Computed values

lanthanum rhodium germanide (LaRh6Ge4) [P-6m2, #187] by r²SCAN -> computed electronic band gap 0.00 eV
copper cobalt sulfide [Fd-3m, #227] by r²SCAN -> ω_log (r2SCAN) 22.0 meV, defect-free London length λL with the r2SCAN functional 95 nm, clean-limit coherence length (r2SCAN) 105 nm, superconducting gap variation over the Fermi surface (r2SCAN) 15 %, r2SCAN-calculated λ × mean-squared phonon energy 430 meV²
calcium diazenide [Immm, #71] by r²SCAN -> computed electronic band gap 0.00 eV
Zr-Tc-Os compound Zr2TcOs [Fm-3m, #225] by phonons alone in r2SCAN, at 300 K -> electronic mean free path ℓ at T = 300 K calculated with r²SCAN 23.2 nm